DFT results

With r2SCAN+rVV10, we obtain for the reaction Si-O + CH3OH → Si-OCH3 + H-O of one molecule with one Si-O bond in OSG network (SiCOH) of composition Si22C22O33H66 with as many CH3 groups as silicon atoms (before any molecule comes, for a single 1.63 Å bond picked because its product lies low, with 4 O on the attacked Si and 2 Si on the leaving O at 128° to the bond) (remark: the glass is a bond-switching model) a net atomic charge on the attacked Si (Bader) of 3.26 e and a QTAIM charge of the leaving O atom of -1.64 e. Calculations on the reaction Si-O + HCl → Si-Cl + H-O of one molecule with one Si-O bond in amorphous SiOₓ with x = 1.75 (modelled as Si40O70) (at one 1.62 Å bond picked as typical, with the attacked Si bonded to 4 O, and the leaving O to 2 Si at an angle of 127° to the bond, before the molecule comes) with r2SCAN+rVV10 (remark: the glass is a bond-switching model) yield a net atomic charge on the attacked Si (Bader) of 3.26 e and a QTAIM charge of the leaving O atom of -1.63 e. Calculations on the reaction Si-H + HCl → Si-Cl + H2 of one molecule with one Si-H bond in hydrogenated amorphous silicon, with 10% H (modelled as H12Si108) (at one 1.5 Å bond picked for a low product, with the attacked Si bonded to 1 H and 3 Si, and the leaving H to 1 Si, before the molecule comes) with r2SCAN+rVV10 (remark: a learned potential made the glass) yield a net atomic charge on the attacked Si (Bader) of 0.71 e and a QTAIM charge of the leaving H atom of -0.63 e. With r2SCAN+rVV10, we obtain for the reaction Si-C + HCl → Si-Cl + H-C of one molecule with one Si-C bond in hydrogenated amorphous silicon carbon nitride (SiCN:H) with 21 at.% H (model composition Si46N32C26H28) (at one 1.94 Å bond picked for a low transition state, with the attacked Si bonded to 2 N and 2 C, and the leaving C to 4 Si at angles of 85°, 91° and 134° to the bond, at the transition state) (remark: the glass is a bond-switching model; the highest of 2 saddles; a higher saddle may lie on the way) a net atomic charge on the attacked Si (Bader) of 2.89 e, a QTAIM charge of the leaving C atom of -2.60 e, a Bader charge of the molecule-derived Cl of -0.62 e and a net atomic charge of the transferred H from Bader analysis of 0.28 e. With r2SCAN+rVV10, we obtain for the reaction Si-H + HBr → Si-Br + H2 of one molecule with one Si-H bond in a-SiC:H with 42 at.% H (modeled as Si40C44H60) (at one 1.49 Å bond picked for a low transition state, with the attacked Si bonded to 1 H and 3 C, and the leaving H to 1 Si, in the product) (remark: the glass is a bond-switching model) a net atomic charge on the attacked Si (Bader) of 2.72 e and a Bader charge of the molecule-derived Br of -0.71 e. Calculations on the reaction Si-O + CH3OH → Si-OCH3 + H-O of one molecule with one Si-O bond in non-crystalline SiO2 with 1 mol of OH per 6 mol of Si (simulation cell Si36O75H6) (at one typical 1.64 Å bond of the attacked SiO4 unit, leaving O shared by 2 Si with a bond angle of 132°, transition-state values) with r2SCAN+rVV10 (remark: the glass is a bond-switching model; leaves out any barrier to the bond's final parting) yield a net atomic charge on the attacked Si (Bader) of 3.27 e, a QTAIM charge of the leaving O atom of -1.57 e, a Bader charge of the molecule-derived O of -1.34 e and a net atomic charge of the transferred H from Bader analysis of 0.67 e. Calculations on the reaction Si-N + HBr → Si-Br + H-N of one molecule with one Si-N bond in amorphous Si4O5N2 (at one 1.73 Å bond picked as typical, with the attacked Si bonded to 2 O and 2 N, and the leaving N to 3 Si at angles of 107° and 129° to the bond, with the molecule beside it, before it reacts) with r2SCAN+rVV10 (remark: a learned potential made the glass) yield a net atomic charge on the attacked Si (Bader) of 3.18 e, a QTAIM charge of the leaving N atom of -2.31 e, a Bader charge of the molecule-derived Br of -0.20 e and a net atomic charge of the transferred H from Bader analysis of 0.22 e. Calculations on the reaction Si-O + H2 → Si-H + H-O of one molecule with one Si-O bond in normal-density SiO2 continuous random network generated by bond switching (at one typical 1.6 Å bond of the attacked SiO4 unit, leaving O shared by 2 Si with a bond angle of 147°, molecule adjacent prior to reaction) with r2SCAN+rVV10 (remark: the glass is a bond-switching model) yield a net atomic charge on the attacked Si (Bader) of 3.27 e, a QTAIM charge of the leaving O atom of -1.63 e, a Bader charge of the molecule-derived attacking H of 0.00 e and a net atomic charge of the transferred H from Bader analysis of 0.00 e.